Simulation summary

OH-terminated α-cristobalite SiO2(101) with 4.9 single Si-OH groups per nm², loss peak (mostly the antisymmetric Si-O stretch of O bonded to two Si) in the infrared difference spectrum (after less before, reacting groups only, field normal to the surface, 20 cm-1 line width) of the step O-SiMe3* + Sn(NMe2)4 → O-Sn(NMe2)3* + SiMe3(NMe2) (earlier: SiMe3(NMe2) binds at O-H and loses NMe2 as HNMe2), 1.6 nm² cell by r2SCAN+rVV10 (remark: such values missed their lab check in r2SCAN+rVV10; the product may have lower forms) → harmonic wavenumber 1087 cm-1